According to transition-state theory on rev-vdW-DF2//r²SCAN+rVV10, the reaction Ru(EtCp)2 → C14H17Ru* + H* (by C-H scission; Ru(EtCp)2 = bis(ethylcyclopentadienyl)ruthenium) at a full inhibitor layer of ethanol (bound by EtOH → C2H5O* + ½ H2; 6.7 per nm²) on bare W(110) (1.48 nm² cell, gas at 10 Pa) (remark: not checked against measurements; an unconfirmed saddle; with estimated vibrations) has an Arrhenius activation energy E_a with the adsorbed state as initial state, T = 250 °C of 1.98 eV, a common logarithm of the forward reaction rate coefficient (per second, from the adsorbed state) at 250 °C of -6.4, a log10 of the back-reaction rate constant in s⁻¹ at 250 °C of 10.2 and a base-10 logarithm of the reactive sticking coefficient, 250 °C of -20.2.